Computed values

tetragonal Zr₈In₄Zn₃Ga (#139); PET-OMat-S (machine-learned potential); bulk modulus 93 GPa
Ni2CuAl4 (R-3m); r2SCAN; bulk modulus 108 GPa